With r²SCAN, we obtain for the 99Ru Mössbauer spectrum of Tl2URu3O12 (P1) a ⟨δ⟩ relative to Ru metal of 0.10 mm/s.